Simulation summary

Compound & Space group & Case & Functional & Remark & Result & expt. \\
\hline
Sc$_3$Ga$_2$AlN$_6$ & Cm, monoclinic & at a pressure of 8 GPa & DFT-r2SCAN & - & hole effective mass (harmonic mean over directions) 0.604 m₀ & - \\
ordered Ta$_{1.5}$Nb$_{0.5}$O$_5$ & Amm2, orthorhombic & -3.6% isotropic strain within the (001) plane & GLLB-SC & doubtful & hole effective mass (harmonic mean over directions) 2.031 m₀ & - \\
HfGe2SiO8 & Pmmm & at 7.5 GPa & DFT-PBEsol & - & hole effective mass (harmonic mean over directions) 1.683 m₀ & - \\
Sc2GaAlO6 & Cm & on the lattice of In2GaAlO6 & r2SCAN+rVV10 & doubtful & hole effective mass (harmonic mean over directions) 2.439 m₀ & - \\
WMo$_3$S$_4$Se$_4$ & Pm, monoclinic & +2% isotropic strain within the (001) plane & DFT-PBE & - & hole effective mass (harmonic mean over directions) 0.775 m₀ & - \\
LiVF$_3$ & R$\bar{3}$, rhombohedral & +1% isotropic strain within the (0001) plane & DFT-PBEsol & doubtful & hole effective mass (harmonic mean over directions) 6.243 m₀ & - \\
monoclinic Li$_2$MnO$_3$ & - & +1.6% strain along the [010] axis, no transverse cell relaxation & PBE+U & doubtful & hole effective mass (harmonic mean over directions) 1.980 m₀ & - \\
Cs$_4$AsF & R$\bar{3}$m, rhombohedral & - & DFT-PBEsol & - & hole effective mass (harmonic mean over directions) 1.349 m₀ & - \\
KF (potassium fluoride) & Fm$\bar{3}$m, cubic & at a pressure of 12 GPa & DFT-r2SCAN & doubtful & hole effective mass (harmonic mean over directions) 2.531 m₀ & - \\
ZnSnS$_2$ & R3m, rhombohedral & - & rev-vdW-DF2 & - & hole effective mass (harmonic mean over directions) 0.645 m₀ & - \\
SiO$_2$ (silicon dioxide) & Pna2$_1$, orthorhombic & -3% isotropic strain within the (001) plane & DFT-PBE & - & hole effective mass (harmonic mean over directions) 3.308 m₀; E(ε) − E(0) 4.790 meV per atom; mean in-plane stress (negative in compression) -1.622 GPa & - \\
Mg$_3$Zn$_3$Al$_4$N$_8$ & C2, monoclinic & -1.5% uniaxial strain parallel to [010] & DFT-r2SCAN & doubtful & hole effective mass (harmonic mean over directions) 1.156 m₀ & - \\
BaSrCl4 & P4/mmm & - & DFT (LDA) & doubtful & hole effective mass (harmonic mean over directions) 0.957 m₀ & - \\
VCl$_2$ (vanadium dichloride) & C2/m, monoclinic & - & PBE+D3(BJ) & - & hole effective mass (harmonic mean over directions) 2.472 m₀; largest local spin magnetic moment μ$_{spin}$ 2.474 μB & - \\
InB2P3 & R3 & -1% biaxial strain in the (11-20) plane & PBE+D3 & - & hole effective mass (harmonic mean over directions) 0.346 m₀ & - \\
CdZnGa$_4$O$_8$ & F$\bar{4}$3m, cubic & - & DFT (LDA) & doubtful & hole effective mass (harmonic mean over directions) 1.843 m₀ & - \\
GeGa$_2$Sb$_2$S$_7$ & P3m1, trigonal & - & r2SCAN+rVV10 & - & hole effective mass (harmonic mean over directions) 0.630 m₀ & - \\
NaH$_2$AlCO$_5$ & Imma, orthorhombic & -2% uniaxial strain parallel to [001] & DFT-PBEsol & doubtful & hole effective mass (harmonic mean over directions) 3.663 m₀ & - \\
BaCuSeF & P4/nmm, tetragonal & - & DFT-PBEsol & doubtful & hole effective mass (harmonic mean over directions) 0.650 m₀ & - \\
Sc$_2$S$_2$Se & I$\bar{4}$m2, tetragonal & - & DFT-r2SCAN & - & hole effective mass (harmonic mean over directions) 1.191 m₀ & - \\
Ba$_2$HfPbO$_6$ & P4/mmm, tetragonal & -2.4% uniaxial strain parallel to [001] & DFT-r2SCAN & doubtful & hole effective mass (harmonic mean over directions) 0.592 m₀ & - \\
Hg$_2$Mg$_3$S$_4$Se & R3m, rhombohedral & +2% isotropic strain within the (0001) plane & DFT-PBEsol & doubtful: the gap is so narrow that the bands may be inverted & hole effective mass (harmonic mean over directions) 0.168 m₀ & - \\
ZrSiC$_2$ & Cm, monoclinic & at a pressure of 1.5 GPa & DFT-PBE & - & hole effective mass (harmonic mean over directions) 1.607 m₀ & - \\
InGaSeTe & - & free-standing 2D crystal, under an in-plane biaxial strain of +1.2% & DFT-PBE & - & hole effective mass (harmonic mean over directions) 0.205 m₀ & - \\
B-Ta2O5 & C2/c & +2.25% biaxial strain in the (010) plane, other dimensions held & DFT-PBEsol & - & hole effective mass (harmonic mean over directions) 2.792 m₀; E(ε) − E(0) 11.43 meV per atom; mean in-plane stress (negative in compression) 7.381 GPa & - \\
hexagonal diamond Si & P63/mmc & +1.6% uniaxial strain along [0001] & rSCAN & - & hole effective mass (harmonic mean over directions) 0.260 m₀; E(ε) − E(0) 3.387 meV per atom; uniaxial stress (tension positive) 3.365 GPa & unstrained Si (phase not stated): hole mass 0.16 m_e (lowest hole mass) \\
vacancy-ordered double perovskite cesium tin(IV) chloride & - & +2.4% strain along the [001] axis, no transverse cell relaxation & r2SCAN+D3(BJ) & doubtful & hole effective mass (harmonic mean over directions) 1.745 m₀ & - \\
Ba$_2$SrTi$_3$O$_9$ & Pm, monoclinic & -0.8% isotropic strain within the (001) plane & DFT-PBE & - & hole effective mass (harmonic mean over directions) 1.299 m₀; E(ε) − E(0) 0.782 meV per atom; mean in-plane stress (negative in compression) -1.150 GPa & - \\
LiTaO$_3$ (lithium tantalate) & C2/c, monoclinic & -1% isotropic strain within the (100) plane & DFT-PBE & doubtful & hole effective mass (harmonic mean over directions) 1.944 m₀ & - \\
CsLaO$_2$ & P6$_3$/mmc, hexagonal & fixed CsInO$_2$ cell & DFT-PBEsol & - & hole effective mass (harmonic mean over directions) 1.463 m₀ & - \\
BiSbSe3 & - & sheet, +2.4% biaxial strain in its plane & DFT-PBE & doubtful & hole effective mass (harmonic mean over directions) 0.969 m₀ & - \\
rutile MgF2 & P42/mnm & +0.8% uniaxial strain along [110] & vdW-DF-C09 & - & hole effective mass (harmonic mean over directions) 3.040 m₀; E(ε) − E(0) 0.435 meV per atom; uniaxial stress (tension positive) 1.542 GPa & - \\